Calculated properties

| Crystal | Symmetry | Theory | Result | measured |
|---|---|---|---|---|
| elpasolite Cs2NaLaF6 | Fm-3m | DFT (r2SCAN) | mass density 4.54 g/cm3; energy relative to competing phases 21 meV atom⁻¹; E_coh per atom 4.70 eV atom⁻¹ | - |
| MnO(OH) | Pmn2_1 | r²SCAN+rVV10 | mass density 4.40 g/cm3; energy relative to competing phases -25 meV atom⁻¹; E_coh per atom 4.63 eV atom⁻¹ | MnO(OH) (manganite, P21/c): density 4.38 g/cm³ (single crystal, calculated from X-ray cell) |
| Rb5Co2S6 | C2/m | DFT (r2SCAN) | mass density 2.92 g/cm3; energy relative to competing phases 38 meV atom⁻¹; E_coh per atom 3.34 eV atom⁻¹ | - |
| NaRuF6 | R-3 | DFT (r2SCAN) | mass density 3.39 g/cm3; energy relative to competing phases -145 meV atom⁻¹; E_coh per atom 3.91 eV atom⁻¹ | - |
| Rb2La2ZnTe5 | C2/m | r²SCAN+rVV10 | mass density 4.95 g/cm3; energy relative to competing phases 16 meV atom⁻¹; E_coh per atom 3.92 eV atom⁻¹ | - |
| Ba3Tc2O7 | I4/mmm | hybrid DFT (HSE06) | mass density 6.89 g/cm3; energy relative to competing phases -6 meV atom⁻¹ | - |
| LiCuMn2O8(O2) | P1 | DFT (PBE) | mass density 1.94 g/cm3; energy relative to competing phases 1 meV atom⁻¹; E_coh per atom 4.25 eV atom⁻¹ | - |
| Ag3V2F14 | C2/m | r²SCAN+U | mass density 3.69 g/cm3 | - |
| CsCoScSe3 | Cmcm | r²SCAN+rVV10 | mass density 4.86 g/cm3; energy relative to competing phases -25 meV atom⁻¹; E_coh per atom 4.40 eV atom⁻¹ | - |
| palmierite-type Ba3Nb2O8 | R-3m | DFT (r2SCAN) | mass density 5.32 g/cm3; E_coh per atom 6.37 eV atom⁻¹ | - |
| Mn5O8 | C2/m | r²SCAN+U | mass density 4.86 g/cm3; energy relative to competing phases -6 meV atom⁻¹ | density 4.85 g/cm³ (monoclinic, 293 K) |
| Fe5GeTe2 | I4/mmm | r²SCAN+rVV10 | mass density 7.36 g/cm3; energy relative to competing phases 59 meV atom⁻¹; E_coh per atom 4.25 eV atom⁻¹; density of states at the Fermi level 0.65 per eV per atom | - |
| tetragonal CsAgCl2 | - | DFT (r2SCAN) | mass density 4.09 g/cm3; energy relative to competing phases -7 meV atom⁻¹; E_coh per atom 3.01 eV atom⁻¹ | - |
| FeVSb2O8 | Pmm2 | r²SCAN+U | mass density 5.98 g/cm3; energy relative to competing phases 0 meV atom⁻¹ | - |
| KPtCu | Cmcm | DFT (r2SCAN) | mass density 6.72 g/cm3; E_coh per atom 3.06 eV atom⁻¹ | - |
| Os3Sb2As4 | P21 | DFT (r2SCAN) | mass density 11.06 g/cm3; energy relative to competing phases 42 meV atom⁻¹; E_coh per atom 4.71 eV atom⁻¹ | - |